amorphous InGaZnO4 with a low mass density of 5.53 g cm⁻³, Zn atom (bonded to 4 O; to 6 O without the defect; 3.52 Å from the defect) at an O vacancy holding one H (charge -1; as H on metal; the missing O was bonded to 2 In and 1 Ga; nearest metals Ga at 2.0 Å, In at 2.6 Å, In at 2.9 Å, Ga at 2.9 Å and Zn at 3.3 Å) by r2SCAN (remark: such values missed their lab check; a learned potential made the glass; metals trap two of the electrons, and in HSE06 such forms are almost never as stable as charge +1) → ⁶⁷Zn quadrupolar coupling constant C_Q 28.5 MHz, quadrupolar asymmetry parameter ηQ 0.31